1. solid Zr(hmds)2(NMe2)Cl, molecular crystal, space group P21/c, 8 formula units per primitive cell: PBE0-D4//rev-vdW-DF2 (remark: the same calculation in rev-vdW-DF2 missed its lab check on differences between like compounds) vibrationless sublimation energy Δ_subE at 0 K 111.8 kJ/mol, heat of sublimation at 298 K (approximated as static energy − 2RT) 106.8 kJ/mol, static sublimation energy (D4 dispersion term only) 131.4 kJ/mol
2. aqueous Si(OSiH3)F2-OSiH3 + OH⁻ reaction (Si–O cleavage, SiO2 cluster model), 4 further explicit waters, etchant at 1 mol/L, associative path: ωB97M-V/SMD//B3LYP-D4 (remark: this method missed its lab check) electronic energy change on forming the reactant complex from the isolated reactants -36.5 kJ/mol, ΔEel(separated reactants → TS1, Si–O formation + H transfer) -31.7 kJ/mol, electronic energy of the adduct intermediate relative to the separated reactants -137.6 kJ/mol, electronic energy change from the isolated reactants to transition state 2 (Si-O bond dissociation) -65.3 kJ/mol, product complex (PC) electronic energy relative to infinitely separated reactants -128.1 kJ/mol
3. a 3-atom Zn cluster on monolayer 1T-SnS2, lowest form found, unreacted with the surface: r²SCAN+rVV10 (remark: this method missed its lab check; the flat form isn't level) energy per atom relative to the bulk metal 0.85 eV, mean adsorption energy per atom relative to free atoms (positive = exothermic) 0.83 eV
4. amorphous HfO2 on amorphous InGa3Zn2O8, O atom (bonded to 2 Ga at 1.84 to 1.93 Å and 1 Hf at 2.14 Å; 3.2 Å from the defect's centre; 0.6 Å into the amorphous InGa3Zn2O8 from the interface) at a Ga vacancy with added H (charge -2; 3.0 Å into the amorphous InGa3Zn2O8 from the interface) in a stack: PBEsol ΔSCF on HSE06 geometries (remark: atoms' shifts narrowly missed their lab check; one small model of the interface; includes a wider rearrangement of the stack; an unsure alignment) O 1s core-level shift relative to the same atom in the defect-free structure 0.35 eV, O 1s core-level shift in the initial-state approximation, with respect to the same atom in the absence of the defect 0.17 eV, final-state term of ΔEB(O 1s) relative to the same atom in the defect-free model 0.18 eV
5. clean strained-Ge (001) surface (2×1, −3.0% in-plane strain), neutral Ga atom on Ge's site, 1.20 nm² cell: rev-vdW-DF2//r²SCAN+rVV10 (remark: r2SCAN+rVV10 missed its lab check) layer-9-to-top-layer segregation energy, negative values favour segregation -0.33 eV, segregation energy from the ninth to the second atomic layer, negative if favourable 0.02 eV, segregation energy from the ninth to the third atomic layer (between the dimer rows), negative if favourable -0.09 eV, segregation energy from the ninth to the third atomic layer (under a dimer row), negative if favourable -0.03 eV, E_seg, 9th → 4th layer, between dimer rows (negative if favorable) -0.03 eV, segregation energy from the ninth to the fourth atomic layer (under a dimer row), negative if favourable 0.05 eV
6. β-Si3N4(10-10) slab capped with 4.5 NH2/nm² and 4.5 NH/nm², etch step (*N)3Si(NH2) + HF(g) + NH3(g) → (*N)2SiF(NH2) + *NH + NH3(g) (HF breaking the Si-N back bond, with NH3 as the proton's relay), 1.32 nm² cell: RPBE//r²SCAN+rVV10 (remark: not checked against measurements) E_coads (both molecules before reaction, negative when bound) -0.71 eV, energy of reaction for infinitely separated reactants and products -0.17 eV, reaction energy E_rxn (separated reactants to separated products, best of the sites sampled) -0.45 eV
7. monoclinic HfO2 (space group P21/c, No. 14), N atom occupying an O lattice site paired with a Nb atom occupying a Hf lattice site, in its lowest form at each charge: DFT (r2SCAN) (remark: the pair may not be bound; the supercell may bias an open shell's anisotropy; not checked against measurements) rate of change of the formation energy with equibiaxial tensile strain in (001), charge -2, Fermi level at the top of the valence band -107 meV/%, dE^f/dε under [100] uniaxial tension, charge state -2, EF = EV -121 meV/%
8. Ru (space group P63/mmc, No. 194), pair of substitutional magnesium (replacing ruthenium) and interstitial oxygen atoms, 96-site supercell: PBEsol on rescaled r²SCAN geometries (remark: not checked against measurements; only an order of magnitude, with no vibrational entropy) log₁₀ K_pair at 100 °C (dilute-limit equilibrium ratio of pair concentration to the product of isolated-solute concentrations, all per host atom) 14.6, log₁₀ K_pair at 400 °C (dilute-limit equilibrium ratio of pair concentration to the product of isolated-solute concentrations, all per host atom) 8.1
9. wurtzite GaN (space group P63mc), S on N's site next to a vacancy of Ga, charge -1, spin 1/2, about C1 symmetry, nucleus: Ga with 4 N at 1.93 to 1.96 Å, 1.93 Å from the atom with the most spin: PBEsol on HSE06 geometries ⁶⁹Ga nuclear quadrupole coupling eQV_zz/h 13.2 MHz, N↑ − N↓ in the atom's Voronoi cell -0.003 electrons
10. otherwise hydrogen-covered silicon (110) surface, reaction CH3* + H* → CH4(g) (recombinative desorption) at two top atoms that face each other across a trough (Ge-CH3 and Ge-H), 1.25 nm² cell: transition-state theory on RPBE//r²SCAN+rVV10 (remark: r2SCAN+rVV10 missed its lab check on barriers; a state with two lone dangling bonds may have a lower, spin-polarized form) log10 of the rate constant in s⁻¹ from the start of the path at 400 °C -2.9, log10 of the rate constant in s⁻¹ from the start of the path at 600 °C 0.8, log10 of the rate constant in s⁻¹ from the start of the path at 800 °C 3.1, log10 of the rate constant in s⁻¹ from the start of the path at 1000 °C 4.7
11. isolated W adatom on Ir(111) under 1.5% biaxial tensile strain: transition-state theory on PBEsol with r²SCAN+rVV10's prefactor (remark: not checked against measurements) jump rate per path along the easiest diffusion direction at 25 °C 6.5 s⁻¹, jump rate per path along the easiest diffusion direction at 100 °C 1400 s⁻¹, jump rate per path along the easiest diffusion direction at 250 °C 670000 s⁻¹, jump rate per path along the easiest diffusion direction at 400 °C 2e+07 s⁻¹
12. gas-phase formation of Hf(NH2NH)(CH3O)3 and CH3OH from Hf(CH3O)4 and N2H4 by protonolysis: CCSD(T)//ωB97X-D3(BJ) (remark: the same calculation in ωB97M-V missed its lab check on transition metals' reaction enthalpies) enthalpy change of the reaction at 298 K 39.9 kJ/mol
13. CH2CCHCCH/IrAl(110) adsorption system (Al/Ir-terminated, 11.7 Al/nm² preadsorbed), 1.02 nm² cell: rev-vdW-DF2 (remark: this method missed its lab check on clean surfaces; the surface itself rearranges; an adsorbed state may be short-lived) surface binding energy of the adsorbate, Eb (negative if bound) -3.85 eV, ΔΔE_ads vs. clean surface (positive = weaker binding) -0.21 eV
14. non-crystalline Ga-Zn oxide of metal composition Ga:Zn = 1:5, O atom (bonded to 1 Ga and 2 Zn; 3.92 Å from the defect) at interstitial H (charge -1; as H on metal; nearest metals Zn at 1.5 Å, Zn at 2.0 Å, Zn at 2.7 Å, Zn at 2.8 Å and Zn at 3.0 Å): DFT (r2SCAN) (remark: not checked against measurements; a learned potential made the glass; usually not the lowest form at this charge; without the cell's charged background, about 0.2 eV higher per unit of positive charge; with the core hole its sign may differ) initial-state oxygen 1s core-electron binding energy minus its mean value in the film without defects -0.06 eV, initial-state ΔBE(O 1s) vs. the same atom without the defect 0.02 eV
15. adsorbed MoOCl on the Si-terminated (110) surface of Mo3Si at a preadsorbed Si coverage of 14.8 atoms nm⁻², 1.35 nm² cell: RPBE//rev-vdW-DF2 (remark: the same calculation in rev-vdW-DF2 missed its lab check on clean surfaces; an adsorbed state may be short-lived; the layer has a lower arrangement that the search missed) surface binding energy of the adsorbate, Eb (negative if bound) -3.89 eV, ΔΔE_ads vs. clean surface (positive = weaker binding) 0.05 eV
16. ZnGaInO4 (space group P2/m, No. 10), Al atom occupying a Ga lattice site paired with a vacancy on the Ga sublattice, with its cations ordered, net spin 1 μB at charge -2 and 0 μB at charge -3, in a metastable form at charge -3: hybrid DFT (HSE06) (remark: such energies were too low in their lab check) vertical excitation energy from the defect level to the CBM, initial charge state -3 2.17 eV, photon energy of vertical emission on hole capture at charge -3, if radiative 0.84 eV